Simulation summary

formula  symmetry  system  method  result  expt.
TlF-I  P4/nmm  -  HSE06  calculated energy band gap 2.46 eV  -
half-Heusler NbCoGe  -  -  PBE0  calculated minimum vertical gap between the valence and conduction bands 2.67 eV; density ρ 8.31 g/cm³  -
CeFe4Al8  I4/mmm  -  PBE  E_f -0.41 eV/atom  -
MgNi₂  P6₃/mmc  double counting: fixed, kelvin: 600  PBEsol+DMFT at 600 K with a fixed double counting  proportion of states on the magnetic ions at the poorer edge of the DMFT band gap, defined as 0 if the gap is absent or set by a broad band 0.0 %  -
LaFe₄Al₈  I4/mmm  -  r²SCAN  E_f -0.34 eV/atom  -
ZnGeP2  P-4m2  -  r2SCAN+rVV10  calculated energy band gap 0.45 eV  ZnGeP2 (chalcopyrite, I-42d): band gap = 2.2 eV (298 K)
CsTaB₂O₆  Pmn2₁  -  HSE06  net magnetic moment μ 0.00 μB per atom  -
Mn₂O₃  R3̄c  -  a learned potential, which relaxed it where DFT didn't  MLIP-relaxed volume 9.98 Å^3/atom; formation energy ΔEf predicted by a machine-learned interatomic potential (MLIP) for its own relaxed structure -1.956 eV/atom; MLIP E_hull (MLIP-relaxed structure) 84 meV/atom  -